DFT results

ordered Zr$_{0.75}$Ti$_{0.25}$O$_2$ (#115)
functional: PBEsol
volume: 11 Å³ per atom

Co6AgNi (P-6m2)
functional: PET-OMat-S (machine-learned potential)
volume: 12 Å³ per atom